Simulation summary

Within r²SCAN shifted to the HSE06 gap, K2SnB2O6 [R-3m] is found to have an ordinary refractive index at 589 nm of 1.69 and a refractive index n in the crystallographic c direction at λ = 589 nm of 1.63. Within r²SCAN, FePt6Sn [P4/mmm] is found to have an atomic volume of 15.5 Å³ per atom. Within r²SCAN, ZrNiAs [P63/mmc] is found to have an average net Bader charge per Zr atom of 1.67 e, an average net Bader charge per Ni atom of -0.61 e and an average net Bader charge per As atom of -1.06 e. RhZnCa2O6 [P2_1/c] was studied in r²SCAN, where its elastic tensor component C11 equals 217 GPa, its elastic tensor component C12 equals 110 GPa, its elastic tensor component C13 equals 113 GPa, its elastic tensor component C22 equals 223 GPa, its elastic tensor component C23 equals 121 GPa and its elastic tensor component C33 equals 231 GPa. MoW [P-1] was studied in r²SCAN (remark: metallic, and in good metals electrons carry most of the heat), where its bulk modulus divided by modulus of rigidity equals 2.06, its longitudinal acoustic velocity equals 5.75 km/s, its S-wave velocity V_S equals 3.12 km/s, its v_m equals 3.48 km/s, its T_Debye equals 413 K and its lower limit of lattice thermal conductivity equals 1.1 W/(m·K). Within r²SCAN+rVV10 shifted to the HSE06 gap, PuKCs2Br6 [Fm-3m] is found to have a static index of refraction (electronic only) of 1.63, an ion-clamped dielectric constant of 2.65, an optical constant n at 589 nm of 1.65, a V-number of 46, a threshold energy for direct absorption of 1 per micrometer of 3.89 eV and a calculated excess of the optical onset over the energy gap of 0.35 eV. YRh6Ge4 [P-6m2] was studied in r²SCAN, where its ρλ figure of merit along the worst transport axis equals 24.6 ×10⁻¹⁶ Ω m². PdCsS [C2/m] was studied in r²SCAN+rVV10, where its hyperbolic window width equals 1.80 eV and its average imaginary part of the interband relative permittivity (800–2500 nm) equals 0.64. CoZr6Ge2 [P-62m] was studied in r²SCAN, where its B_0 equals 123 GPa. Within r²SCAN+rVV10, C16H4N4Cl4 [P-1] is found to have a VB1–VB2 splitting of 0.25 eV. LiK2BS3 [C2] was studied in r²SCAN, where its E_above_hull equals 0.0 meV/atom, its cohesive energy per atom equals 3.85 eV atom⁻¹ and its theoretical density equals 1.92 g cm⁻³. Within HSE, YBiNi2O6 [R3] is found to have a largest sphere-integrated Ni moment magnitude of 1.69 Bohr magnetons. Within r²SCAN, Os2La2Ge2C [C2/m] is found to have an electron occupation of the 4s subshell per germanium atom of 1.4, a centroid of the occupied Ge 4s PDOS (E_F = 0) of -9.09 eV, an electron occupation of the 4p subshell per germanium atom of 2.8, a centroid of the occupied Ge 4p PDOS (E_F = 0) of -3.23 eV, an electron occupation of the 2p subshell per carbon atom of 3.0 and a centroid of the occupied C 2p PDOS (E_F = 0) of -4.57 eV. Within HSE, Sn2AsP [Amm2] is found to have a calculated E_g (with SOC) of 0.00 eV. Sn2Pt2Ca [P4/nmm] was studied in r²SCAN, where its first-neighbor distance r(Pt–Sn) equals 2.60 angstrom and its first-neighbor distance r(Ca–Sn) equals 3.45 angstrom. Within r²SCAN, UEuO4 [R-3m] is found to have an electronic density of states N(E_F) with SO coupling of 0.82 per eV per atom.